DFT results

According to r²SCAN, LaRh [Cmcm] has a density of 8.50 g/cm³, a cohesive energy of 5.45 eV/atom and a states at Fermi level of 0.342 per eV per atom.

At the r²SCAN level, K2Gd4MgHf2O12 [C2/c] shows a shear modulus of 52 GPa and a Young's modulus of 133 GPa.

According to HSEsol, Mg11Hg4SiTe16 [I-42m] has a calculated band gap of 0.66 eV.

According to r²SCAN, NiCo3Te8 [P2/m] has a density of 7.69 g/cm³, an energy above competing phases of 37 meV/atom, a cohesive energy of 3.23 eV/atom and a states at Fermi level of 0.38 per eV per atom.